Si-C bond-breaking step in wet etching of low-k SiCOH (modeled by the SiF₃-CH₃ cluster) by H₃PO₄ in water, 1 M etchant, 3 more waters treated explicitly, associative channel by ωB97M-V/C-PCM//B3LYP-D4 (remark: this method missed its lab check; the change with temperature is unreliable) → log10 of the per-bond transition state theory rate in s⁻¹ at 80 °C in 1 M etchant -13.0, log10 of the per-bond transition state theory rate in s⁻¹ at 160 °C in 1 M etchant -10.2
NH₃ attack on Si(OH)₃-F with Si–F cleavage in water, 1 M etchant, 3 more waters treated explicitly, associative channel by DLPNO-CCSD(T)/CBS//B3LYP-D4 plus ωB97M-V/SMD solvation (remark: this method missed its lab check; the change with temperature is unreliable) → log10 of the per-bond transition state theory rate in s⁻¹ at 80 °C in 1 M etchant -1.0
the aqueous cleavage of the Si-N bond of Si(CH2SiH3)(OH)2-NHSiH3 (a cluster model of SiCN) by acid hydrolysis with H3O⁺, 3 further explicit waters, etchant at 1 mol/L, associative path by LC-ωPBE-D3(BJ)/SMD//B3LYP-D4 (remark: this method missed its lab check; the change with temperature is unreliable; ωB97M-V's Si-N barriers are far below those from measured etch rates) → log10 of the per-bond transition state theory rate in s⁻¹ at 80 °C in 1 M etchant 4.3, log10 of the per-bond transition state theory rate in s⁻¹ at 160 °C in 1 M etchant 3.9
wet-etch step in which aqueous OH⁻ cleaves Ge(OH)₃-H at the Ge-H bond, 1 M etchant, 3 more waters treated explicitly, associative channel by ωB97M-V/C-PCM//B3LYP-D4 (remark: this method missed its lab check; the change with temperature is unreliable; ωB97M-V's barriers for Ge and SiGe are far above those from measured etch rates) → log10 of the per-bond transition state theory rate in s⁻¹ at 80 °C in 1 M etchant -0.8
the aqueous cleavage of the Si-C bond of SiF3-CH3 (a cluster model of a low-k organosilicate) by OH⁻ with N(CH3)4⁺, 3 further explicit waters, etchant at 1 mol/L, its parts already together, associative path by ωB97M-V/C-PCM//B3LYP-D4 (remark: this method missed its lab check; the change with temperature is unreliable) → log10(k_Eyring/s⁻¹) per bond at 80 °C with 1 mol/L pre-associated etchant -9.3
the aqueous cleavage of the Si-O bond of SiF3-OB(OH)2 (a cluster model of borosilicate glass) by OH⁻, 3 further explicit waters, etchant at 1 mol/L, associative path by r2SCAN-D4/SMD//B3LYP-D4 (remark: this method missed its lab check; the change with temperature is unreliable) → log10 of the per-bond transition state theory rate in s⁻¹ at 80 °C in 1 M etchant 5.1
the aqueous cleavage of the Si-N bond of Si(NH2)3-NH2 (a cluster model of silicon nitride) by water (helped by F⁻), 3 further explicit waters, etchant at 1 mol/L, associative path by DLPNO-CCSD(T)/CBS//B3LYP-D4 plus ωB97M-V/SMD solvation (remark: this method missed its lab check; the change with temperature is unreliable; ωB97M-V's Si-N barriers are far below those from measured etch rates) → log10 of the per-bond transition state theory rate in s⁻¹ at 80 °C in 1 M etchant -3.9
the aqueous cleavage of the Si-H bond of Si(OH)2F-H by HF, 3 further explicit waters, etchant at 1 mol/L, associative path by r2SCAN-D4/SMD//B3LYP-D4 (remark: this method missed its lab check; the change with temperature is unreliable) → log10 of the per-bond transition state theory rate in s⁻¹ at 80 °C in 1 M etchant 4.0
reaction of the GeO₂ model cluster Ge(OH)₃-OGe(OH)₃ with two molecules of HF in water that breaks the Ge–O bond, microsolvated by 3 additional H2O, c(preassociated etchant) = 1 mol/L, associative path by PBE0-D3(BJ)/SMD//B3LYP-D4 (remark: this method missed its lab check; the change with temperature is unreliable) → log10(k_Eyring/s⁻¹) per bond at 80 °C with 1 mol/L pre-associated etchant 5.7
oxidation of the Ge–Si bond in the SiGe cluster model Ge(SiH₃)(OH)₂-SiH₃ by HO₂⁻ in water, no additional explicit water molecules, 1 M etchant, stepwise oxidation by DLPNO-CCSD(T)/CBS//B3LYP-D4 plus ωB97M-V/SMD solvation (remark: this method missed its lab check; the change with temperature is unreliable; with so few waters the separated reactants lie too high, so the etchant seems too reactive; ωB97M-V's barriers for Ge and SiGe are far above those from measured etch rates) → log10 of the per-bond transition state theory rate in s⁻¹ at 80 °C in 1 M etchant 8.3
the aqueous oxidation of the Ge-Si bond of Ge(OSiH3)2(SiH3)-SiH3 (a cluster model of SiGe under its native oxide) by HO2⁻, 3 further explicit waters, etchant at 1 mol/L, multistep oxidation by PBE0-D3(BJ)/SMD//B3LYP-D4 (remark: this method missed its lab check; the change with temperature is unreliable; ωB97M-V's barriers for Ge and SiGe are far above those from measured etch rates) → log10 of the per-bond transition state theory rate in s⁻¹ at 80 °C in 1 M etchant 7.2
the aqueous cleavage of the Si-N bond of Si(NH2)2F-N(SiH3)2 (a cluster model of silicon nitride) by H3PO4, 3 further explicit waters, etchant at 1 mol/L, associative path by LC-ωPBE-D3(BJ)/SMD//B3LYP-D4 (remark: this method missed its lab check; the change with temperature is unreliable; probably overstates the barrier, as another protonated group would leave first; ωB97M-V's Si-N barriers are far below those from measured etch rates) → log10 of the per-bond transition state theory rate in s⁻¹ at 80 °C in 1 M etchant 6.4, log10 of the per-bond transition state theory rate in s⁻¹ at 160 °C in 1 M etchant 7.0
aqueous reaction of H₂SO₄ with Si(NHSiH₃)₂F–NHSiH₃ (a molecular model of silicon nitride) to cleave the Si–N linkage, microsolvated by 3 additional H2O, c(preassociated etchant) = 1 mol/L, associative path by ωB97M-V/C-PCM//B3LYP-D4 (remark: this method missed its lab check; the change with temperature is unreliable; another path, with a much lower barrier, may be taken instead; ωB97M-V's Si-N barriers are far below those from measured etch rates) → log10(k_Eyring/s⁻¹) per bond at 80 °C with 1 mol/L pre-associated etchant 9.0, log10(k_Eyring/s⁻¹) per bond at 160 °C with 1 mol/L pre-associated etchant 7.9
aqueous Sn(OH)₂F-OSn(OH)₃ + HF reaction (Sn–O cleavage, SnO₂ cluster model), 3 additional explicit water molecules, 1 M etchant, pathway in which the metal first binds the incoming group by LC-ωPBE-D3(BJ)/SMD//B3LYP-D4 (remark: this method missed its lab check; the change with temperature is unreliable; rough, as its top isn't a saddle; the metal has fewer neighbors than in many solids, so may react far more easily than its film; the metal may hold too few waters; ωB97M-V's barriers on metals are below measured ones; forms with a further bridge, which can be much lower, were left out) → log10 of the per-bond transition state theory rate in s⁻¹ at 80 °C in 1 M etchant 4.0
aqueous cleavage of the In-O bond of In(OH)2(H2O)-OSn(OH)3 (a cluster model of an oxide of In, Ga, Zn or Sn, such as IGZO or ITO) by H3PO4, 3 additional explicit water molecules, 1 M etchant, pathway in which the metal first binds the incoming group by PBE0-D3(BJ)/SMD//B3LYP-D4 (remark: this method missed its lab check; the change with temperature is unreliable; the metal has fewer neighbors than in many solids, so may react far more easily than its film; the metal may hold too few waters; ωB97M-V's barriers on metals are below measured ones; forms with a further bridge, which can be much lower, were left out) → log10 of the per-bond transition state theory rate in s⁻¹ at 80 °C in 1 M etchant 7.4, log10 of the per-bond transition state theory rate in s⁻¹ at 160 °C in 1 M etchant 8.3
aqueous cleavage of the Ti-N bond of Ti(OH)3-NH2 (a cluster model of the oxidised surface of a nitride of Ti) by HO2⁻ (keeping its O-O bond), 3 additional explicit water molecules, 1 M etchant, pathway in which the metal first binds the incoming group by PBE0-D3(BJ)/SMD//B3LYP-D4 (remark: this method missed its lab check; the change with temperature is unreliable; the metal has fewer neighbors than in many solids, so may react far more easily than its film; the metal may hold too few waters; ωB97M-V's barriers on metals are below measured ones) → log10 of the per-bond transition state theory rate in s⁻¹ at 80 °C in 1 M etchant 6.5